| crystal | symmetry | case | method | remark | result |
|---|---|---|---|---|---|
| ZnC4H2O4·2H2O | P21/c | - | r²SCAN+rVV10 | - | exfoliation energy 39.64 meV/Å² |
| Ga1 O32 Ti15 | No. 115 | - | r²SCANh | - | magnetic moment 0.02 μB per atom |
| Al1 Ba4 Zn3 | No. 25 | - | r²SCAN | - | density 4.54 g/cm³; energy above competing phases 11 meV/atom; cohesive energy 2.22 eV/atom; states at Fermi level 0.67 per eV per atom |
| Cd1 Cu2 Ge1 S3 Te1(11-2) | No. 8 | - | r²SCAN | - | surface energy 0.45 J/m² |
| Ti3GeO8 | Cmmm | - | HSE06 | - | calculated band gap 3.20 eV |
| Cr1 O28 Ti3 V8 | No. 148 | - | r²SCAN | - | largest atomic moment 1.59 μB; magnetisation 0.00 T; lead of parallel spins over the best other order -1 meV per magnetic atom |
| S1 Sb1 Sc2(10-14) | No. 166 | - | r²SCAN | on (10−14), N next to Sc, H to Sb and Sc | barrier to splitting gaseous NH3 in r2SCAN 0.62 eV; barrier to splitting adsorbed NH3 in r2SCAN 1.65 eV; transition-state energy for splitting NH3 in r2SCAN 0.625 eV |
| Ag2CdSiTe2Se2 | C2 | - | r²SCAN with spin-orbit coupling | - | split-off energy of the valence edge in r2SCAN 0.445 eV; spin splitting at the valence edge in r2SCAN 6 meV; linear coefficient of the valence edge's spin splitting in r2SCAN 0.40 eV Å; share of Rashba's pattern in the valence edge's spins in r2SCAN 56 %; share of the valence edge's spins on one axis in r2SCAN 95 % |
| TaIr8As23 | Pm | - | r²SCAN | - | formation energy -0.43 eV per atom |
| Ba1 Cd4 Th1 | No. 191 | - | r²SCAN | - | magnetic moment 0.00 μB per atom |
| RePt8 | I4/mmm | (100) surface | r²SCAN | - | surface energy 1.97 J/m² |
| Bi3 O7 Ta1 | No. 20 | - | derived from a search for surface states (r²SCAN) | may differ on a face or cut of like energy; the crystal distorts in a learned potential | share of the crystal's semilocal gap that the face keeps 78 % |
| Bi4 Sb3 Te1 | No. 164 | - | r²SCAN+rVV10 | - | magnetic moment 0.00 μB per atom |
| Ag1 La2 Ni2(010) | No. 65 | nonmagnetic calculation | r²SCAN+rVV10 | - | surface energy 1.03 J/m² |
| Ba1 Pt1 | No. 194 | - | r²SCAN+rVV10 | - | formation energy -0.86 eV per atom |
| Cd1 Ga1 Sb1 Te1(01-15) | No. 160 | - | r²SCAN+rVV10 | may be polar | surface energy 0.60 J/m² |